Task: estimate the transition-state theory on rev-vdW-DF2//r2SCAN+rVV10 (no better than guessing on published processes) result for the initial uptake of bis(cyclopentadienyl)ruthenium after the inhibitor butanal (100 Pa; a layer with a one-molecule gap in each cell wherever it stays) on TiN(100) (bare) versus OH-terminated a-SiO$_2$ at 4.1 per nm² (gas-phase precursor at a pressure of 10 Pa) (remark: this method missed its lab check on sticking probabilities; first steps on ideal surfaces, not a film's selectivity; one patch of a glass that a learned potential made; the limits are for a further step that takes 1 s or no time; the slab has a lower form; this approach missed its lab check on selectivity; uptake on TiN(100) is rough).
Answer: lower-bound log₁₀ uptake-rate ratio, TiN(100)/SiO$_2$, at 150 °C -23.3, lower-bound log₁₀ uptake-rate ratio, TiN(100)/SiO$_2$, at 250 °C -19.7, lower-bound log₁₀ uptake-rate ratio, TiN(100)/SiO$_2$, at 350 °C -18.4, upper bound on log10(r_TiN(100)/r_SiO$_2$) at 150 °C -19.6, upper bound on log10(r_TiN(100)/r_SiO$_2$) at 250 °C -16.5 and upper bound on log10(r_TiN(100)/r_SiO$_2$) at 350 °C -14.5